Calculated properties

supported Ni_2 cluster on bare ZrN(100), most stable configuration found, no reaction with the surface / RPBE (remark: the same calculation in r2SCAN+rVV10 missed its lab check) / energy gain per atom on clustering of isolated adatoms (positive if clustering is favourable) 0.39 eV / adatom detachment energy (one atom, final state an isolated adatom) 0.79 eV / energy per metal atom referenced to the bulk phase of the metal 1.00 eV / E_b/n relative to isolated gas-phase atoms (positive = bound) 3.14 eV